formula; space group; case; method; result
TiReFeNi; #99; -; MACE-MPA-0 (machine-learned potential); "C44 84.88 GPa; Voigt-Reuss-Hill Poisson ratio ν_VRH 0.384"
SiGe; #25; +2.4% isotropic strain within the (001) plane; PBE; atomic volume 23 Å³/atom